Simulation summary

| compound | symmetry | case | theory | density of states within about 0.4 eV of the Fermi level [states/eV per atom] |
|---|---|---|---|---|
| VW₂CN₂ | P6̄m2, No. 187 | Mo-for-W substitution, substitution level 1/8 | GGA-PBEsol | 0.341 |